Computed values

Q: What does r2SCAN, averaged at 300 K give for SnI2·2H2O (I-4m2, no. 119)?
A: The average hole effective mass is 0.13 mₑ.

Task: estimate the r2SCAN+rVV10, averaged at 300 K result for the Sc-Cr-Ga compound ScCr2Ga (Fm-3m, no. 225).
Answer: average hole effective mass 0.81 mₑ

Task: estimate the r2SCAN, averaged at 300 K result for sodium calcium silver phosphide (NaCa3Ag2P3) (Amm2, no. 38).
Answer: average hole effective mass 0.27 mₑ

Q: What does r2SCAN, averaged at 300 K give for tellurite (tellurium dioxide)?
A: The average hole effective mass is 1.24 mₑ.

Task: estimate the r2SCAN+D4, averaged at 300 K result for mercury uranium oxide (Hg2UO4) (P2/m, no. 10).
Answer: average hole effective mass 2.55 mₑ

Q: What does r2SCAN, averaged at 300 K give for Sr2ThMn2As4 (C2/m)?
A: The average hole effective mass is 0.52 mₑ.

Task: estimate the r2SCAN, averaged at 300 K result for cadmium cyanamide (CdCN2) (I-4m2, no. 119).
Answer: average hole effective mass 1.01 mₑ

Task: estimate the r2SCAN+rVV10, averaged at 300 K result for strontium calcium hydride (SrCa2H6) (P-3m1, no. 164).
Answer: average hole effective mass 0.33 mₑ

Task: estimate the r2SCAN+rVV10, averaged at 300 K result for thallium lanthanum selenide (TlLaSe2) (R-3m, no. 166).
Answer: average hole effective mass 0.37 mₑ

Task: estimate the r2SCAN, averaged at 300 K result for SrCa(TeO3)2 (P21/m).
Answer: average hole effective mass 1.58 mₑ

Task: estimate the r2SCAN, averaged at 300 K result for calcium iodide (CaI2) (P-3m1, no. 164).
Answer: average hole effective mass 0.89 mₑ

Q: What does r2SCAN, averaged at 300 K give for Li2HfN2 (P-3m1)?
A: The average hole effective mass is 0.592 mₑ.

Q: What does PBEsol, averaged at 300 K give for strontium bismuth oxide (SrBi2O4) (C2/m, no. 12)?
A: The average hole effective mass is 2.46 mₑ.

Q: What does r2SCAN+rVV10, averaged at 300 K give for manganese niobium oxide (MnNbO4) (I41md, no. 109)?
A: The average hole effective mass is 4.08 mₑ.

Q: What does a calculation of effective masses (r2SCAN on HSE06's structure, without spin-orbit coupling) give for TlSbO3 (R-3, no. 148)?
A: The average hole effective mass is 1.05 mₑ, the electron density-of-states effective mass is 0.50 mₑ, the effective electron mass m_n* in the direction of lowest mass is 0.47 mₑ, the maximum directional electron effective mass is 0.64 mₑ, the vertical energy gap from the conduction band edge to the next band up is 2.69 eV and the hole DOS mass is 1.67 mₑ.

Q: What does r2SCAN+rVV10, averaged at 300 K give for Ag3RbTeSe (C2/m, no. 12)?
A: The average hole effective mass is 0.66 mₑ.